According to vdW-DF2, Li$_3$Zn (Fm$\bar{3}$m, cubic) (fixed Li$_3$Au cell) has a bulk modulus of 25 GPa.